When HfZr2S3Se3 in P3m1 is calculated with r2SCAN+D3(BJ), the formation energy per atom is -1.73 eV per atom. When Ta2ZrTiN4 in Cmmm is calculated with PBEsol, the formation energy per atom is -1.53 eV per atom. We ran rVV10 on Hf2TaVS4Se4 in C2/m and found that its formation energy per atom is -1.14 eV per atom. We ran HSE06 on Au3Al in P4/mmm and found that its formation energy per atom is -0.19 eV per atom. We ran r2SCAN+D3(BJ)-ATM+SOC on CsMgAgS2 (cesium magnesium silver sulfide) in Cmme, #67 and found that its formation energy per atom is -1.25 eV per atom. When HfTi3Cu2 intermetallic in P4mm, #99 is calculated with PBEsol, the formation energy per atom is -0.12 eV per atom. When MgRuGa intermetallic in Pmmm, #47 is calculated with r2SCAN+rVV10, the formation energy per atom is -0.22 eV per atom. When TiIr2In in I4/mmm is calculated with HSE06, the formation energy per atom is -0.76 eV per atom.